At the LAK on r²SCAN geometries level, an O atom (bonded to 2 In, 1 Ga and 1 Zn; 2.96 Å from the defect) at interstitial H (charge -1; as H on metal; nearest metals Zn at 1.7 Å, Zn at 1.8 Å, Zn at 2.9 Å, In at 3.0 Å and Ga at 3.6 Å) in InGaZnO4 (amorphous, low density, 5.24 g/cm³) (remark: such values missed their lab check; a learned potential made the glass; usually not the lowest form at this charge; includes a lasting rearrangement of the glass; the sign means little, as η is near 1) shows a quadrupole coupling C_Q of ¹⁷O of -2.07 MHz.